Computed values

## Sr$_{5}$Ti$_{4}$O$_{13}$:Ca (Ruddlesden-Popper structure, 4 Ca in place of Sr per 2 f.u.), lowest arrangement found, stress-free, space group C2221
r2SCAN+rVV10 results
remark: not checked against measurements
effective coordination number of Sr: 11.3
maximum atomic displacement of Sr relative to its ideal position: 0.08 Å
mean titanium–ligand distance: 1.950 Å
shortest Ti–X bond (X = any bonded atom): 1.902 Å
effective coordination number of Ti: 6
maximum atomic displacement of Ti relative to its ideal position: 0.23 Å

## undercoordinated C atom with three Si neighbours near the interface of 4H-SiC/SiO$_{2}$ on the polar faces of the 4H-SiC, 0.8 Å into the 4H-SiC from interface 2, the C face, (000-1), of 4H-SiC against SiO2, total charge -1, reaction: C-H + H in a bond of the channel → bare C + H2
HSE06 + transition-state theory with a kT/h prefactor results
remark: one path at one site in one model; the bonds that change differ from those named; more than one step, with one saddle converged; only one step of a longer route, starting from an intermediate; the bond breaks after this top; this method missed its lab check
log10 k$_{f}$ (k$_{f}$ in s⁻¹, ZPE-corrected) at 125 °C: -30.5
log10 k$_{f}$ (k$_{f}$ in s⁻¹, ZPE-corrected) at 400 °C: -12.6
base-10 logarithm of the reverse rate constant (s⁻¹) including zero-point energy at 125 °C: -15.4
base-10 logarithm of the reverse rate constant (s⁻¹) including zero-point energy at 400 °C: -3.6